Crystal & Symmetry & System & Functional & Result & experiment \\
\hline
quartz-type GeO$_2$ & - & (0001) face, t$_{film}$ = 5.7 Å & HSE06@PBE & calculated direct gap E$_g$,dir 3.665 eV & bulk GeO2 (hexagonal, quartz type, P3121): band gap = 6.6 eV \\
Co5Pt & P2/m & - & PBEsol & separation of the closest pair of atoms 2.422 Å & - \\